First-principles data

PBEsol gives Al substituting for Mg in Mg2WPd9 in P4/mmm (1 in 8) a substitution energy of -0.74 eV.